| Compound | Symmetry | Case | Functional | Remark | Result | measured |
|---|---|---|---|---|---|---|
| monoclinic Pb3O4 | P2_1/c, no. 14 | - | r2SCAN+rVV10 | - | calculated direct band gap 2.535 eV | - |
| monoclinic Ca2Hf3O8 | C2/m, no. 12 | strained +1.5% in shear between [100] and [010] | DFT (PBEsol) | without LO-TO splitting | top zone-centre optical mode 648 1/cm | - |
| trigonal CdZn5S4Se2 | P3m1, no. 156 | - | DD-RSH-CAM | - | calculated band gap 3.11 eV | - |
| monoclinic La4N2Te3 | C2/c, no. 15 | - | r2SCAN+SOC | - | CBM effective mass 0.87 m0 | - |
| hexagonal MoPdGa | P-6m2, no. 187 | - | PET-OMat-S (machine-learned potential) | - | average volume per atom 15.3 Å3/atom | - |
| orthorhombic LaLuO3 | - | - | HSEsol | - | calculated band gap 6.25 eV | optical gap = 5.6 eV (perovskite) |
| trigonal MgHg5Se4Te2 | P3m1, no. 156 | - | PBEsol+U | - | average volume per atom 30.5 Å3/atom | - |
| orthorhombic Rb2CuAuC4 | Pmmm, no. 47 | pressure: 1 GPa | MACE-MPA-0 (machine-learned potential) | without LO-TO splitting | top zone-centre optical mode 2011 1/cm | - |
| tetragonal InAl2PAs2 | I-4m2, no. 119 | -3% uniaxial deformation along [110] | DFT (r2SCAN) | - | unit-cell parameter a 4.021 Å; unit cell dimension c 17.44 Å; density ρ 4.121 g cm⁻³; average nearest-neighbour interatomic distance 2.451 Å; min. In–1NN distance 2.599 Å; distance from In to its farthest first-shell neighbor 2.599 Å | - |
| rhombohedral Ni4Ag | R-3m, no. 166 | same cell size and shape as Pd4Ag | HISS | - | net magnetic moment μ 0.93 μB/atom | - |
| rhombohedral FeAuF6 | R-3, no. 148 | biaxially strained by -1.6% in the (10-10) plane | hybrid DFT (HSE06) | without LO-TO splitting | top zone-centre optical mode 592 1/cm | - |
| In3Ga5As8 | R3m | - | hybrid DFT (HSE06) | - | calculated band gap 0.59 eV | - |
| monoclinic Ag2HSeI | P2_1/m, no. 11 | - | DFT (r2SCAN) | without LO-TO splitting | top zone-centre optical mode 2344 1/cm | - |
| tetragonal ScZrV2As2 | I4mm, no. 107 | - | DFT (r2SCAN) | - | density ρ 6.492 g cm⁻³; average nearest-neighbour interatomic distance 2.644 Å; unit-cell parameter a 3.736 Å; unit cell dimension c 14.21 Å; As-site bond length averaged over the 9 nearest neighbours 2.682 Å | - |
| tetragonal Hf4Zr | I4/m, no. 87 | - | DFT (PBEsol) | - | minimum optical phonon frequency ω_min at the Γ point (imaginary modes negative) 82.18 1/cm; ρph(300 K) in the ab plane 39.64 μΩ cm; e-ph resistivity at 300 K (I ∥ c) 42.79 μΩ cm; electron-phonon coupling parameter 1.115; mean free path le of conduction electrons at 300 K 1.978 nm | - |
| trigonal SrCaCdI6 | P312, no. 149 | - | HSE06+D3 | - | calculated band gap 3.55 eV | - |
| tetragonal Sr4SbPBr2 | I-4m2, no. 119 | - | optB88-vdW | - | average volume per atom 34.2 Å3/atom | - |
| Rb2Ag2SeTe | P-6m2 | - | DFT (r2SCAN) | doubtful: the gap is so narrow that the bands may be inverted | CBM effective mass 0.10 m0 | - |
| monoclinic BiSbSTeSe | Cm, no. 8 | ε_biax = +2% in the (100) plane, all other strains zero | rVV10 | - | energy difference ΔE with respect to the unstrained lattice 6.740 meV per atom; average in-plane stress (tensile positive) 1.675 GPa | - |
| monoclinic InGaAl4P2Sb4 | Cm, no. 8 | - | GAM | - | harmonic average of the effective mass of holes over crystal directions 0.143 m0; VRH shear modulus G 33.27 GPa; Young's modulus (Voigt–Reuss–Hill average) 81.74 GPa; highest zone-center phonon frequency of the computed cell 411.0 1/cm; mixing energy relative to GaAl2PSb2 and InAl2PSb2 in the Imm2 structure 1.405 meV per atom; Poisson's ratio (Voigt–Reuss–Hill average) 0.228 | - |
| hexagonal Cd4SO3 | P6_3mc, no. 186 | - | PET-MAD-S 1.6 (machine-learned potential) | - | average volume per atom 18.1 Å3/atom | - |
| AuSnBi | F-43m | - | DFT (PBEsol) | - | density ρ 10.97 g cm⁻³; average nearest-neighbour interatomic distance 2.955 Å; unit-cell parameter a 6.824 Å; Au-site bond length averaged over the 8 nearest neighbours 2.955 Å | - |
| Rh2FeAl | P4/mmm | - | hybrid DFT (HSE06) | - | minimum optical phonon frequency ω_min at the Γ point (imaginary modes negative) 154.3 1/cm | - |
| rhombohedral Pt5Ag3 | R-3m, no. 166 | same cell size and shape as Pt5Pd3 | DFT (PBEsol) | - | average DOS within approximately ±0.2 eV of the Fermi level 0.702 states/eV per atom | - |